DFT results

| Crystal | Symmetry | Functional | Result | measured |
|---|---|---|---|---|
| GaP (gallium phosphide) | - | DFT (PBE) | density ρ 4.015 g cm⁻³; mean nearest-neighbour (NN) spacing 2.383 Å; lattice parameter a 5.502 Å; mean distance between the phosphorus site and the 4 closest atoms 2.383 Å | density = 4.138 g/cm³ (zinc blende), a = 5.45 Å (300 K) |
| Be₁₂Ta | No. 139 | DFT (PBEsol) | density ρ 4.277 g cm⁻³; mean nearest-neighbour (NN) spacing 2.164 Å; lattice parameter a 7.299 Å; lattice constant c 4.214 Å; mean distance between the tantalum site and the 20 closest atoms 2.679 Å | density = 4.18 g/cm³ (tetragonal, theoretical density), a = 7.334, c = 4.267 Å (ThMn12 type) |
| TlGaPAs | No. 25 | DFT (PBEsol) | density ρ 6.375 g cm⁻³; mean nearest-neighbour (NN) spacing 2.466 Å; lattice parameter a 4.080 Å; unit cell dimension b 4.119 Å; lattice constant c 5.889 Å; mean distance between the thallium site and the 4 closest atoms 2.619 Å | - |
| Sn3P2 | Pn-3m | DFT (PBEsol) | density ρ 5.026 g cm⁻³; mean nearest-neighbour (NN) spacing 2.820 Å; lattice parameter a 6.513 Å; mean distance between the phosphorus site and the 6 closest atoms 2.820 Å | - |